## wurtzite GaN (P63mc, no. 186), defect pair of F at the N position and Cd at the Ga position
HSE06 hybrid DFT results
complex binding energy (energy cost of separating the pair) for (Cd_{Ga}–F_{N})^{+} formed from Cd_{Ga}^{-} + F_{N}^{2+}: 1.58 eV
complex binding energy (energy cost of separating the pair) for (Cd_{Ga}–F_{N})^{-} formed from Cd_{Ga}^{-} + F_{N}^{0}: 0.79 eV

## Hf1 O2 (Pca21, no. 29), defect pair of Ta at the Hf position and Sr at the Hf position
r2SCAN meta-GGA results
remark: Sr_Hf–Ta_Hf(-7) may not be converged; some electrons of Sr_Hf–Ta_Hf(-7) may be the host's own; some electrons of Ta_Hf(-5) may be the host's own; Ta_Hf(-5) may not be converged
complex binding energy (energy cost of separating the pair) for (Sr_{Hf}–Ta_{Hf})^{7-} formed from Sr_{Hf}^{2-} + Ta_{Hf}^{5-}: -1.13 eV